formula & system & functional & remark & result \\
\hline
F⁻ attack on a Zr(OH)$_{3}$-OZr(OH)$_{3}$ cluster representing ZrO$_{2}$ with Zr–O bond rupture in aqueous medium & 6 additional explicit waters, etchant concentration 1 mol/L, via initial coordination of the entering group to the metal & PBE0-D3(BJ)/SMD//B3LYP-D4 & this method missed its lab check; the metal has fewer neighbors than in many solids, so may react far more easily than its film; the metal may hold too few waters; ωB97M-V's barriers on metals are below measured ones; forms with a further bridge, which can be much lower, were left out & Gibbs energy barrier at 25 °C (largest rise from the reactants or any minimum reached first) 46.8 kJ/mol; log10 of the Eyring rate per bond in s⁻¹ (25 °C, 1 mol/L of etchant) 4.6 \\
amorphous indium gallium zinc oxide with an atomic ratio of In:Ga:Zn = 1:4:1 & hydroxyl's O at interstitial H (charge +1) & r²SCAN with half a core hole & such values missed their lab check; a learned potential made the glass; some sites include a lasting rearrangement of the glass & onset of the O K-edge absorption (where the cross-section reaches 0.25 Mb, with 1 eV broadening, calibrated to ZnO's measured peak, mean over the 6 sites where it's bonded to 1 In and 1 Ga) 533.77 eV; onset of the O K-edge absorption (where the cross-section reaches 0.25 Mb, with 1 eV broadening, calibrated to ZnO's measured peak, mean over the 3 sites where it's bonded to 1 In and 2 Ga) 533.94 eV; onset of the O K-edge absorption (where the cross-section reaches 0.25 Mb, with 1 eV broadening, calibrated to ZnO's measured peak, mean over the 4 sites where it's bonded to 1 In, 1 Ga and 1 Zn) 533.97 eV; centroid of the O K-edge absorption (over 528 to 548 eV, with 1 eV broadening, calibrated to ZnO's measured peak, mean over 32 sites) 540.26 eV; centroid of the O K-edge absorption (over 528 to 548 eV, with 1 eV broadening, calibrated to ZnO's measured peak, lowest of 32 sites) 539.45 eV; centroid of the O K-edge absorption (over 528 to 548 eV, with 1 eV broadening, calibrated to ZnO's measured peak, highest of 32 sites) 540.79 eV \\